DFT results

polar Pca2_1 HfO$_2$(001) slab between two RhAl(110) electrodes held at the same potential, 8 cation planes thick, CsCl-type RhAl strained to fit the film, abrupt single-domain model, polarization counted from cubic fluorite, polarized from bottom to top, with one O moved from the film's outermost layer into the electrode at the top interface, one per 79 Å², neutral cell | r²SCAN+rVV10 (remark: not checked against measurements; an electrode reconstructed) | distance from the emptied site to the nearest Rh (after relaxation) 1.71 Å | distance from the emptied site to the nearest O (after relaxation) 2.33 Å | distance from the emptied site to the nearest Hf (after relaxation) 1.73 Å | distance from the emptied site to the nearest Al (after relaxation) 2.48 Å | distance from the moved O to the nearest Rh (after relaxation) 2.27 Å | distance from the moved O to the nearest O (after relaxation) 2.61 Å